Simulation summary

compound, system, functional, remark, "E_t − E_v (+3/+1), a-In₂O₃ [eV]"
single oxygen vacancy with an added SH unit near the amorphous HfO₂/amorphous In₂O₃ heterointerface, distance from interface 1 into the amorphous In₂O₃: 0.6 Å, DFT (r2SCAN), one site in one model; the glass itself may hold the carrier; the passivant doesn't stay bonded at the defect; includes a wider rearrangement of the stack; the same calculation in HSE06 missed its lab check, 1.12